a (10-12)-oriented AlB2-type B2Zr surface was studied in r²SCAN, where its surface energy σ equals 3.5 J/m^2.